Calculations on migration of the Zn_Ga–V_Ga pair in gallium mononitride (GaN) (path: the lowest for long-range travel within one plane, charge -4) with DFT-r2SCAN (remark: the pair may not be bound; a rival form or path lies close; not checked against measurements) yield an activation energy for migration under hydrostatic strain, volume change -1.5% of 2.145 eV, an activation energy for migration under hydrostatic strain, volume change +1.5% of 2.231 eV, an activation energy for migration under -2% biaxial strain in the (001) plane of 2.062 eV, an activation energy for migration under +2% biaxial strain in the (001) plane of 2.302 eV, a migration energy at -1% strain under uniaxial stress along [100], most favorable orientation of 2.064 eV and a migration energy at +1% strain under uniaxial stress along [100], most favorable orientation of 2.140 eV. Calculations on migration of the Sb_Si–V_Si pair in 4H-carborundum in No. 186 (path: the lowest for long-range travel, charge -2) with DFT-r2SCAN (remark: a rival form or path lies close; the supercell may bias an open shell's anisotropy; not checked against measurements) yield an activation energy for migration under hydrostatic strain, volume change -1.5% of 2.696 eV, an activation energy for migration under hydrostatic strain, volume change +1.5% of 2.785 eV, an activation energy for migration under -2% biaxial strain in the (001) plane of 2.604 eV, an activation energy for migration under +2% biaxial strain in the (001) plane of 2.870 eV, a migration energy at -1% strain under uniaxial stress along [100], most favorable orientation of 2.621 eV and a migration energy at +1% strain under uniaxial stress along [100], most favorable orientation of 2.726 eV. With DFT-r2SCAN, we obtain for Co migration by the interstitial mechanism in α-Al2O3 in R-3c (path: the lowest for long-range travel within one plane, charge +1) (remark: the supercell may bias an open shell's anisotropy; not checked against measurements) an activation energy for migration under hydrostatic strain, volume change -1.5% of 3.143 eV, an activation energy for migration under hydrostatic strain, volume change +1.5% of 2.862 eV, an activation energy for migration under -2% biaxial strain in the (001) plane of 3.129 eV, an activation energy for migration under +2% biaxial strain in the (001) plane of 2.835 eV, a migration energy at -1% strain under uniaxial stress along [100], most favorable orientation of 2.991 eV and a migration energy at +1% strain under uniaxial stress along [100], most favorable orientation of 2.917 eV. With DFT-r2SCAN, we obtain for migration of the F_O–V_O pair in m-hafnium(IV) oxide (path: the lowest for long-range travel within one plane, charge +3) (remark: the pair may not be bound; a rival form or path lies close; not checked against measurements) an activation energy for migration under hydrostatic strain, volume change -1.5% of 1.380 eV, an activation energy for migration under hydrostatic strain, volume change +1.5% of 1.475 eV, an activation energy for migration under -2% biaxial strain in the (001) plane of 1.359 eV, an activation energy for migration under +2% biaxial strain in the (001) plane of 1.416 eV, an Em under [100] uniaxial stress at -1% strain of 1.422 eV and an Em under [100] uniaxial stress at +1% strain of 1.436 eV. With DFT-r2SCAN, we obtain for W_i diffusion in aluminium nitride (AlN) (path: the lowest for long-range travel within one plane, charge +2) (remark: the supercell may bias an open shell's anisotropy; not checked against measurements) an activation energy for migration under hydrostatic strain, volume change -1.5% of 2.037 eV, an activation energy for migration under hydrostatic strain, volume change +1.5% of 1.775 eV, an activation energy for migration under -2% biaxial strain in the (001) plane of 2.069 eV, an activation energy for migration under +2% biaxial strain in the (001) plane of 1.706 eV, a migration energy at -1% strain under uniaxial stress along [100], most favorable orientation of 1.869 eV and a migration energy at +1% strain under uniaxial stress along [100], most favorable orientation of 1.870 eV. Calculations on P_i diffusion in sinoite (disilicon dinitride oxide) (path: the lowest for long-range travel along one line, charge -1) with DFT-r2SCAN (remark: a rival form or path lies close; not checked against measurements) yield an activation energy for migration under hydrostatic strain, volume change -1.5% of 1.430 eV, an activation energy for migration under hydrostatic strain, volume change +1.5% of 1.567 eV, an activation energy for migration under +2% biaxial strain in the (001) plane of 1.776 eV, an Em under [100] uniaxial stress at -1% strain of 1.458 eV and an Em under [100] uniaxial stress at +1% strain of 1.526 eV. Calculations on migration of the Mg_La–V_La pair in hexagonal lanthanum sesquioxide (path: the lowest for long-range travel within one plane, charge -4) with DFT-r2SCAN (remark: the pair may not be bound; a rival form or path lies close; not checked against measurements) yield an activation energy for migration under hydrostatic strain, volume change -1.5% of 1.502 eV, an activation energy for migration under +2% biaxial strain in the (001) plane of 1.591 eV, a migration energy at -1% strain under uniaxial stress along [100], most favorable orientation of 1.404 eV and a migration energy at +1% strain under uniaxial stress along [100], most favorable orientation of 1.450 eV. Calculations on Co_i diffusion in carbon (C) in No. 227 (path: the lowest for long-range travel, charge +1) with DFT-r2SCAN (remark: a rival form or path lies close; this method missed its lab check) yield an activation energy for migration under hydrostatic strain, volume change -1.5% of 0.863 eV, an activation energy for migration under hydrostatic strain, volume change +1.5% of 0.764 eV, a diffusion barrier with -2% equibiaxial strain applied in the (001) plane (most favourable orientation) of 0.807 eV, a diffusion barrier with +2% equibiaxial strain applied in the (001) plane (most favourable orientation) of 0.649 eV, a migration energy at -1% strain under uniaxial stress along [110], most favorable orientation of 0.773 eV and a migration energy at +1% strain under uniaxial stress along [110], most favorable orientation of 0.839 eV. Calculations on migration of the Ag_Ti–V_Ti pair in C54 titanium disilicide (path: the lowest for long-range travel along one line) with DFT-PBEsol (remark: a rival form or path lies close; not checked against measurements) yield an activation energy for migration under hydrostatic strain, volume change -1.5% of 4.434 eV, an activation energy for migration under hydrostatic strain, volume change +1.5% of 4.211 eV, an activation energy for migration under -2% biaxial strain in the (001) plane of 4.510 eV, an activation energy for migration under +2% biaxial strain in the (001) plane of 4.050 eV, an Em under [100] uniaxial stress at -1% strain of 4.386 eV and an Em under [100] uniaxial stress at +1% strain of 4.245 eV. Calculations on Al_i diffusion in monoclinic zirconium(IV) oxide (path: the lowest for long-range travel within one plane, charge +3) with DFT-r2SCAN (remark: not checked against measurements) yield an activation energy for migration under hydrostatic strain, volume change -1.5% of 2.206 eV, an activation energy for migration under hydrostatic strain, volume change +1.5% of 2.283 eV, an activation energy for migration under +2% biaxial strain in the (001) plane of 2.054 eV, an Em under [100] uniaxial stress at -1% strain of 2.167 eV and an Em under [100] uniaxial stress at +1% strain of 2.348 eV. Calculations on migration of the N_O–V_O pair in zinc monoxide (ZnO) (path: the lowest for long-range travel within one plane, charge +1) with DFT-r2SCAN (remark: a rival form or path lies close; not checked against measurements) yield an activation energy for migration under hydrostatic strain, volume change -1.5% of 1.522 eV, an activation energy for migration under hydrostatic strain, volume change +1.5% of 1.512 eV, an activation energy for migration under -2% biaxial strain in the (001) plane of 1.510 eV, an activation energy for migration under +2% biaxial strain in the (001) plane of 1.482 eV, a migration energy at -1% strain under uniaxial stress along [100], most favorable orientation of 1.523 eV and a migration energy at +1% strain under uniaxial stress along [100], most favorable orientation of 1.518 eV.